Computed values

## AlN(10-10), with one F on each top Al and one H on each top N, after replacing 2.2 N per nm² by 3 F each, reaction N(surface) + 3 HF(g) → 3 F(surface) + NH3(g), 0.93 nm² cell
RPBE//r2SCAN+rVV10 results
remark: not checked against measurements; a rebuilt layer, which a real surface needn't reach
integral reaction energy at this coverage, averaged from zero coverage: -2.19 eV
mean ΔE_rxn from 1.1 nm⁻² up to this coverage: -2.55 eV

## clean (010) face of orthorhombic NiSi (Pnma, shortest axis b), surface Ni atom (bonded to 5 Si, and to Cl of the adsorbate; 0.2 Å above the adsorbate-free surface's top heavy atom) beside reacted WCl5 (split into Cl4W (on Ni and Si) and Cl (on Si)), at a coverage of 0.89/nm²
r2SCAN+rVV10 results
remark: the thin slab distorts; the surface is metastable, as it has a lower form; other products may be lower
shortest Ni-Si bond distance: 2.34 angstrom
largest bond length d(Ni–Si): 2.61 angstrom
Ni–Cl bond length to the adsorbate: 2.43 angstrom

## freestanding ZrO2 membrane with (001) faces and 3 cation layers, derived from the polar oIII polymorph (Pca2_1), polarized along c, with OH⁻ and H⁺ bound to the positive and negative surfaces respectively, each at a coverage of 1 per 27 Å²
r2SCAN+rVV10 results
remark: not checked against measurements; the bare film is only metastable; sensitive to the arrangement of H
change in ionization potential relative to the bare film (from the bulk VBM, averaged over both surfaces): -0.41 eV

## aniline adsorbed on GaAs(100)-(2×2), ending in As dimers with one H each, coverage 0.78 per nm², intact
HSE06-D3//r2SCAN+rVV10 results
remark: not checked against measurements
energy of adsorption, negative when adsorption is favorable: -0.71 eV

## a regular Hf-O bond near the interface of HfO2 on GaN(0001), 1.4 Å into the amorphous HfO2 from interface 1, the Ga face, (0001), of GaN against HfO2, total charge 0, reaction: among the atoms of Hf-O + H2, a step that breaks H-H and forms O-H, Hf-H and Hf-H
r2SCAN+rVV10 results
remark: one path at one site in one model; not checked against measurements
reaction energy: -0.03 eV

## NH3* decomposition to NH2* and H* on the (110) face of molybdenum carrying 1.7 acetylacetonate groups per square nanometer, 1.75 nm² cell, acac: acetylacetonate
optB88-vdW//rev-vdW-DF2 results
remark: not checked against measurements; the search may have missed a lower arrangement of the layer
reaction energy with each species adsorbed separately: -1.05 eV

## a-InGaZnO4 obtained at a quenching rate of 270 K ps⁻¹, In atom (bonded to 6 O; 2.79 Å from the defect) at an O vacancy (charge +2; the missing O was bonded to 1 In and 2 Ga; nearest metals Ga at 2.0 Å, In at 2.1 Å, In at 2.8 Å, Ga at 3.0 Å and Ga at 3.1 Å)
LAK on r2SCAN geometries results
remark: such values missed their lab check, which had only other elements; a learned potential made the glass
¹¹⁵In C_Q: 53 MHz

## (Li, Al)-codoped w-ZnO with Li on 4.17% and Al on 4.17% of cation sites, σ = 0, Zn44Li2Al2O48 SQS (one configuration), homogeneous P reversal, wurtzite → h-BN-like → inverted wurtzite
r2SCAN+rVV10 results
V‡ per cation site: 22.14 Å³
lattice parameter ratio c/a of the transition-state structure: 1.306
calculated band gap (at the transition state): 1.43 eV

## [WF2(OH)4]²⁻ dissolved in water, geometry: octahedral, multiplicity: 3
B3LYP-D4/C-PCM with no outer waters results
shortest W–F bond length: 2.041 angstrom
maximum bond length r_max(W–F): 2.080 angstrom
d_min(W–OH): 1.996 angstrom
W–OH bond length (max): 2.080 angstrom

## In-Ga-Zn oxide (amorphous, 1:2:1 metal atomic ratio), O atom (bonded to 1 In, 1 Ga and 1 Zn; 3.58 Å from the defect) at interstitial H (charge -1; as a hydroxyl; nearest metals Zn at 2.3 Å, Ga at 2.6 Å, In at 2.7 Å, In at 2.7 Å and In at 2.8 Å)
LAK on r2SCAN geometries results
remark: such values missed their lab check; a learned potential made the glass; metals trap two of the electrons, and in HSE06 such forms are almost never as stable as charge +1; includes a lasting rearrangement of the glass
C_Q (e²qQ/h) of ¹⁷O: 2.49 MHz

## aqueous cleavage of the Si-Si bond of SiF-Si across the dimer of a nine-atom cage cut from Si(100) and capped with H (a cluster model of silicon) by water, 3 additional explicit water molecules, pure water, associative mechanism
ωB97M-V/SMD//B3LYP-D4 results
remark: this method missed its lab check
electronic energy of the entrance-channel complex relative to the separated-reactant asymptote: -24.0 kJ mol⁻¹
E_elec rel. to isolated reactants (TS1, Si-O formation/H transfer): 25.7 kJ mol⁻¹
Eel(INT1, adduct) − Eel(separated reactants): 9.6 kJ mol⁻¹
TS2 electronic energy referenced to the free reactants (Si-Si bond-breaking step): 17.6 kJ mol⁻¹
Eel(INT2, bond cleaved, new group on the center) − Eel(separated reactants): 13.6 kJ mol⁻¹
relative electronic energy of TS3 (transfer of 2 H, separated reactants = 0): 30.7 kJ mol⁻¹

## beta-gallia (C2/m), complex of substitutional nitrogen on the oxygen site and substitutional calcium on the gallium site, charge +3, spin 1/2, on the O site with 3 Ga at a mean 1.91 Å and the Ga site with 6 O at a mean 2.00 Å, about C1 symmetry, nucleus: Ga with 4 O at 1.77 to 2.02 Å, 2.6 Å from the atom with the most spin
PBEsol on HSE06 geometries results
e²qQ/h for ⁶⁹Ga: 55.1 MHz
Voronoi spin population of the atom: 0.017 electrons

## monoclinic HfO2 (P21/c), N on O's site next to S on O's site, in its lowest form at each charge
DD-r2SCAN results
remark: its two charges lie on unlike sites or axes; not checked against measurements
(+/−) thermodynamic transition level above the valence band edge: 3.34 eV
pressure coefficient of ε(+1/-1) − EV: 0 meV/GPa
∂(E_CBM − ε(+1/-1))/∂P: 8 meV/GPa

## interstitial H in non-crystalline SnO2, number of atoms: 156, sample index: 4, Fermi level: CBM, reference: ½H2
DD-PBE0 results
remark: a learned potential made the glass; the activation energy is too high, to judge by measurements on In-Ga-Zn oxides
E_form,min + E_mig (long-range), charge +1: -0.46 eV

## clean InP(110), reaction GaCl3(g) → GaCl2* + Cl* (dissociative adsorption; GaCl2 goes to the P atom and Cl to the In atom) at two bonded surface atoms (bare In and bare P), 1.47 nm² cell
RPBE//r2SCAN+rVV10 results
remark: not checked against measurements
reactant adsorption energy (negative if bound): -1.28 eV
energy change on going from the separated reactants to the product: -0.64 eV

## amorphous In-Ga-Zn oxide (In:Ga:Zn = 3:1:2), O atom (of a hydroxyl; neighbours Ga at 1.92 Å (which has 4 O), Zn at 2.21 Å (3 O), In at 2.23 Å (6 O); H at 1.007 Å; 1.01 Å from the defect) at interstitial H (charge -1; as a hydroxyl; nearest metals Ga at 2.3 Å, Zn at 2.6 Å, In at 2.7 Å, Ga at 2.8 Å and In at 2.8 Å)
r²SCAN results
remark: such values missed their lab check; a learned potential made the glass; it may ionize in a larger cell; metals trap two of the electrons, and in HSE06 such forms are almost never as stable as charge +1; the sign means little, as η is near 1
C_Q (e²qQ/h) of ¹⁷O: 3.81 MHz
η (EFG): 0.95